{"formula": "MoTl₂Se₄", "sg": "P2₁/c, #14", "xc": "r2SCAN", "ρ [g cm⁻³]": 6.13, "energy relative to the most stable decomposition products [meV atom⁻¹]": 46, "cohesive energy of the solid [eV per atom]": 3.33}
{"formula": "RhPt₃O₅", "sg": "P4₂/mmc, #131", "xc": "r2SCAN", "ρ [g cm⁻³]": 12.21, "energy relative to the most stable decomposition products [meV atom⁻¹]": 274, "cohesive energy of the solid [eV per atom]": 4.46, "total DOS at the Fermi energy [per eV per atom]": 0.58}
{"formula": "WPtSe₃", "sg": "Pm, #6", "xc": "r2SCAN+rVV10", "formation enthalpy [eV per atom]": -0.20}
{"formula": "GeV2S5", "sg": "P-4m2", "xc": "r2SCAN+rVV10", "volume [Å3/atom]": 18.5}
{"formula": "CrScO₂", "sg": "P2/c, #13", "case": "(001) surface plane", "xc": "r2SCAN", "E_surf [J/m2]": 0.86}
{"formula": "NbTa₄Ti₅Cu₅O₂₅", "sg": "P2₁, #4", "xc": "r2SCAN", "net magnetization [μ_B/atom]": 0.00}
{"formula": "Nb3Fe8Zn", "sg": "P3m1", "xc": "r2SCAN", "ρ [g cm⁻³]": 8.17, "energy relative to the most stable decomposition products [meV atom⁻¹]": 19, "cohesive energy of the solid [eV per atom]": 4.87, "total DOS at the Fermi energy [per eV per atom]": 0.66}
{"formula": "Mo₂WN₆", "sg": "Pm, #6", "xc": "r2SCAN", "net magnetization [μ_B/atom]": 0.00}